- BaTe2 in I4/mcm, Se on Te's site, in the growth that favours it most: r2SCAN+rVV10 with HSE06 band edges formation energy with Fermi level in mid gap 0.31 eV
- SrMg3TiN4 in I41/a, C on N's site, site 16f at 0.08 0.08 0.69: r2SCAN with HSE06 band edges unpaired electrons (charge +1) 2, unpaired electrons (charge 0) 1, unpaired electrons (charge -1) 0.00
- Ba6Rh2Cu in C2/m: r2SCAN+rVV10 volume 42.6 Å³ per atom
- CrSbSe3 (chromium antimony triselenide) in Pnma, (001) surface plane, Se termination above Sb, from the bulk band edges: HSE06 ionization energy 5.40 eV
- TaNb2B4 in Immm, (011) surface plane, Ta termination above Nb: r²SCAN work function 4.04 eV
- Zr3Zn3N in Fd-3m, (110) surface, ending in Zr2Zn3N over Zn: r²SCAN work function 3.49 eV
- baddeleyite titanium(IV) oxide, interstitial Ti (Ti_i): r2SCAN with HSE06 band edges (remark: further charges may be stable) transition level above valence band (+4/+3) 2.10 eV, transition level below conduction band (+4/+3) 1.74 eV, transition level above valence band (+3/+2) 2.72 eV, transition level below conduction band (+3/+2) 1.12 eV, transition level above valence band (+2/+1) 2.93 eV, transition level below conduction band (+2/+1) 0.91 eV
- Mg5CdO6 in C2/m, neutral O vacancy (VO), 8j site at (0.24, 0.18, 0.24), O-rich conditions: r²SCAN unrelaxed formation energy 6.46 eV, change of net moment 0.0 μB
- CuAlTeSe in I212121: r²SCAN calculated band gap 1.21 eV
- TaPd in P4/nmm, (001) surface, ending in Pd over Ta: r²SCAN surface energy 1.95 J/m²
- Heusler Pd2HfSn, neutral Hf vacancy (VHf), Hf-rich: r²SCAN formation energy 1.44 eV
- SrZn2F6 in P-31m, (10-10) surface plane, 2 F termination above Zn: r²SCAN tensile surface stress averaged over directions 0.5 N/m